DFT results

* Ga3Al2As4Sb (010) (Cm), 8.2 Å film: r2SCAN electron affinity (EA) 4.00 eV